According to HSE06 on a learned potential's paths, Zn vacancy migration in ordered Cd0.25Zn0.75Te (P-43m, #215) (ion charge: 2, path: the easiest) has a migration energy barrier of 1.32 eV.

At the r2SCAN with HSE06 band edges level, the S vacancy (V_S) in CuLaS2 (P21/c, #14) (Wyck. 4e, frac. coords 0.42 0.12 0.72, defect's lowest-energy growth limit) (remark: further charges may be stable) shows a formation energy ΔEf with the Fermi level at the center of the bandgap of 2.67 eV.

At the DFT-r2SCAN level, a (1 0 0)-oriented surface of YBiAs2O8 (I-4m2, #119) (outermost layer 2 O, subsurface YBiAs2O4, from the bulk band edges) shows a VBM depth below vacuum of 7.36 eV.

According to DFT-r2SCAN, Zn on In's site next to Zn on In's site in bixbyite In2O3 (Ia-3) has a binding energy (positive = bound) for Zn_In (q = 0) + Zn_In (q = 0) ⇌ (Zn_In-Zn_In) (q = 0) of 0.42 eV and a binding energy (positive = bound) for Zn_In (q = -1) + Zn_In (q = -1) ⇌ (Zn_In-Zn_In) (q = -2) of -0.37 eV.

At the DFT-r2SCAN level, a (0001)-oriented surface of Al2NiZr6 (P-62m, #189) (outermost layer Zr3Al2, subsurface Zr3Ni) shows a workfunction of 3.32 eV.

According to DFT-r2SCAN, the dilute limit of P doping in Ag2CaGe2 (I4/mmm, #139) (remark: it replaces Ge) has an enthalpy of dissolution per solute atom at saturation of 0.43 eV and a ΔV on adding the solute of -3.4 Å³ per solute atom.

At the r2SCAN+rVV10 with HSE06 band edges level, the Ge vacancy (V_Ge) in cesium hexachlorogermanate (Fm-3m, #225) shows a (+/2+) double donor level above the valence band of 0.77 eV, a (+/2+) double donor level below the conduction band of 2.69 eV, a (0/+) donor level above the valence band of 0.93 eV, a (0/+) donor level below the conduction band of 2.54 eV, a (2-/-) double acceptor level above the valence band of 3.03 eV and a (2-/-) double acceptor level below the conduction band of 0.44 eV.

At the DFT-r2SCAN level, a (1 0 1)-oriented surface of chalcopyrite In0.5Ga0.5P (I-42d, #122) (outermost layer half a plane of P, subsurface In, from the bulk band edges) shows an electron affinity of 3.48 eV.